Calculated properties

r2SCAN meta-GGA predicts that La2MgNi4Sn3 (P-4m2) has an unscreened plasma energy of the conduction electrons of 3.56 eV, a smallest principal Drude plasma energy ħω_p of 2.76 eV, a position of the lowest plasmon resonance of 13.17 eV, a plasmonic FOM (−Re ε/Im ε) at 633 nm of 0.18, a fraction of incident sunlight absorbed by an opaque specimen of 44 % and a luminous transmittance T_lum for a 10 nm thin film of 36 %.
r2SCAN+rVV10 predicts that C14H16O4S (P-1, #2) has an enthalpy of formation of -0.26 eV/atom.
r2SCAN meta-GGA gives MgNiPtGa (I-4m2, #119) a mean atomic volume of 13.8 A^3/atom.
r2SCAN meta-GGA gives Sc11Ru4 (Fm-3m) a partial DOS of Sc 3d states at EF per eV and Sc atom of 0.43 and a partial DOS of Ru 4d states at EF per eV and Ru atom of 0.18.
r2SCAN+rVV10 predicts that Sr3CeTh2As6 (C2/m) has an electron density-of-states effective mass of 18 m_e, a conduction-band effective DOS at 300 K of 1.9e+21 cm⁻³, an energy separation between the two lowest conduction bands of 0.10 eV, a valence-band hole effective mass of 0.79 m_e, a density of states effective mass of holes of 1.3 m_e and an effective density of states for holes at T = 300 K of 3.7e+19 cm⁻³.
r2SCAN meta-GGA gives Ag2Nb3AsS6 (Amm2, #38) a ⟨q_Bader⟩(Ag) of 0.34 e, a ⟨q_Bader⟩(Nb) of 1.59 e, a ⟨q_Bader⟩(As) of 0.06 e and a ⟨q_Bader⟩(S) of -0.92 e.
r2SCAN meta-GGA predicts that LaPd5Al2 (Immm, #71) has a hyperbolic bandwidth of 0.00 eV and a mean imaginary dielectric constant ε₂ due to interband transitions at wavelengths of 800 to 2500 nm of 32.
r2SCAN meta-GGA predicts that TaMoFe (P4/nmm, #129) has an enthalpy of formation of -0.08 eV/atom.
r2SCAN meta-GGA predicts that BaSrGa2Si2 (P-3m1) (remark: metallic, and in good metals electrons carry most of the heat) has a κel at 300 K from the Wiedemann–Franz relation of 5.8 W/(m·K), a Pugh ratio (K/G) of 1.23, a longitudinal elastic wave velocity (vl) of 5.03 km s⁻¹, a speed of sound (transverse waves) of 3.14 km s⁻¹, an average acoustic velocity of 3.46 km s⁻¹, a Debye temperature (ΘD) of 351 K and a minimum lattice contribution to the thermal conductivity of 0.73 W/(m·K).
r2SCAN meta-GGA gives Zr6RhIn2 (P-62m, #189) a calculated bandgap energy of 0.00 eV.
r2SCAN+rVV10 predicts that Na2GeO2(OH)2·5H2O (P21, #4) has an electron band mass of 0.54 m_e.
r2SCAN meta-GGA gives Cu2CdSnSe2S2 (Fmm2, #42) a single-crystal elastic constant C44 of 31.1 GPa, a single-crystal elastic constant C55 of 31.6 GPa and a single-crystal elastic constant C66 of 13.5 GPa.
r2SCAN meta-GGA gives La2CuScS5 (Pnma, #62) a Vzz at the Cu nucleus of -2.16 ×10²¹ V/m², a quadrupole asymmetry parameter for copper of 0.95, a magnitude of the Cu quadrupole coupling constant of 11.5 MHz, a Cu NQR frequency ν_NQR (highest line) of 6.57 MHz, a Vzz at the Sc nucleus of 1.21 ×10²¹ V/m² and a quadrupole asymmetry parameter for scandium of 0.53.
r2SCAN meta-GGA predicts that Ba3CaSn2 (Ibam, #72) has an elastic shear modulus of 12.0 GPa, an E-modulus of 29.9 GPa, a Poisson's ratio σ of 0.25, a crystal density of 4.44 g cm⁻³, a K of 18.0 GPa and a universal anisotropy factor AU of 0.96.
r2SCAN+rVV10 gives fluoranil (C6O2F4) (P21/c, #14) a valence-band separation Ev1 − Ev2 of 0.00 eV.
r2SCAN+rVV10 predicts that BaIn6Bi4 (P-6m2) has a calculated bandgap energy of 0.00 eV.
r2SCAN+rVV10 gives Ta2NiTe6 (C2/m, #12) a CIE L* of 69, a color coordinate a* of 3, a yellowness (b*) of 3 and a C* value in CIELAB color space of 4.
r2SCAN meta-GGA gives Mg2CuIn (P63/mmc, #194) (remark: metallic, and in good metals electrons carry most of the heat) a Pugh ratio (K/G) of 2.06, a longitudinal elastic wave velocity (vl) of 4.55 km s⁻¹, a speed of sound (transverse waves) of 2.47 km s⁻¹, an average acoustic velocity of 2.75 km s⁻¹, a Debye temperature (ΘD) of 306 K and a minimum lattice contribution to the thermal conductivity of 0.74 W/(m·K).
r2SCAN meta-GGA gives RbZnBe3F9 (P-6c2, #188) a single-crystal elastic constant C11 of 85.0 GPa, a single-crystal elastic constant C12 of 35.2 GPa, a single-crystal elastic constant C13 of 38.8 GPa, a single-crystal elastic constant C33 of 83.7 GPa and a single-crystal elastic constant C44 of 23.1 GPa.
r2SCAN meta-GGA predicts that SrCuMn2Se4 (Cmcm, #63) has a single-crystal elastic constant C44 of 3.5 GPa, a single-crystal elastic constant C55 of 26.0 GPa and a single-crystal elastic constant C66 of 24.0 GPa.
r2SCAN meta-GGA predicts that CaMgCu2Ga2 (P-3m1, #164) has a single-crystal elastic constant C11 of 159 GPa, a single-crystal elastic constant C12 of 48.3 GPa, a single-crystal elastic constant C13 of 26.4 GPa, a single-crystal elastic constant C33 of 105 GPa, a single-crystal elastic constant C44 of 30.8 GPa and a single-crystal elastic constant C14 of 7.6 GPa.
r2SCAN meta-GGA predicts that Sc4MoAl3 (I4/mmm) has a magnitude of the Mo quadrupole coupling constant of 1.04 MHz and a Mo NQR frequency ν_NQR (highest line) of 0.311 MHz.
r2SCAN+rVV10 shifted to the HSE06 gap gives KBaAsS3 (P21/c, #14) a direct absorption onset at α = 1 μm⁻¹ of 3.12 eV, a calculated absorption edge offset above Eg of 0.13 eV, a direct absorption onset at α = 10 μm⁻¹ of 3.84 eV, an α_dir(589 nm) of 0.00 per μm and an ideal solar cell efficiency η (thickness L = 0.5 μm, direct absorption) of 3.3 %.
r2SCAN+rVV10 predicts that La3YBi3 (P213, #198) has a n(Bi 6s) per atom summed over filled states of 1.6, an EF-referenced center of mass of the occupied Bi 6s partial DOS of -11.06 eV, a n(Bi 6p) per atom summed over filled states of 3.6 and an EF-referenced center of mass of the occupied Bi 6p partial DOS of -2.64 eV.
HSE06 hybrid DFT predicts that NaGaSn2Cl6 (R3, #146) has a calculated Eg^dir of 4.19 eV, a calculated band-gap energy (incl. SOC) of 3.94 eV and a calculated smallest direct gap including spin–orbit coupling (SOC) of 4.15 eV.
r2SCAN meta-GGA gives AgZn6Al3 (P-3m1, #164) a K0 of 92 GPa.
HSE06 hybrid DFT gives Li2PbMnF6 (R3, #146) a largest absolute integrated magnetization in any Mn atomic sphere of 4.28 μ_B.
r2SCAN+rVV10 predicts that Y2PdTe3 (Pnma, #62) has a calculated smallest direct gap including spin–orbit coupling (SOC) of 0.37 eV.
r2SCAN meta-GGA gives MgAg3ZnAl (Cmcm, #63) a worst-axis resistivity scaling figure of merit ρ0 × λ of 10.9 ×10⁻¹⁶ Ω m².
r2SCAN meta-GGA predicts that Sr2MnZn2As2O2 (I4/mmm, #139) has a Vzz at the Sr nucleus of 2.06 ×10²¹ V/m², a quadrupole asymmetry parameter for strontium of 0.00, a magnitude of the Sr quadrupole coupling constant of 15.2 MHz, a Sr NQR frequency ν_NQR (highest line) of 2.53 MHz, a Vzz at the Mn nucleus of 12.5 ×10²¹ V/m² and a quadrupole asymmetry parameter for manganese of 0.00.
r2SCAN meta-GGA predicts that Y2NiPt (Pmn21, #31) has an imaginary part of the interband dielectric function at 0.5 eV of 35, an imaginary part of the interband dielectric function at 0.75 eV of 47, an imaginary part of the interband dielectric function at 1 eV of 36, an imaginary part of the interband dielectric function at 1.25 eV of 29, an imaginary part of the interband dielectric function at 1.5 eV of 26 and an imaginary part of the interband dielectric function at 2 eV of 20.
r2SCAN meta-GGA predicts that LaPdSi3 (I4mm, #107) has an imaginary part of the interband dielectric function at 0.5 eV of 56, an imaginary part of the interband dielectric function at 0.75 eV of 31, an imaginary part of the interband dielectric function at 1 eV of 28, an imaginary part of the interband dielectric function at 1.25 eV of 27, an imaginary part of the interband dielectric function at 1.5 eV of 25 and an imaginary part of the interband dielectric function at 2 eV of 23.